Crystal; Space group; Theory; Remark; Energy relative to the composition-weighted average of Ca₅In and Ca₅Li in their C2/m forms [meV per atom]
Ca10LiIn; P-1; vdW-DF-cx; doubtful: it includes the strain energy of another functional's geometry; 3.464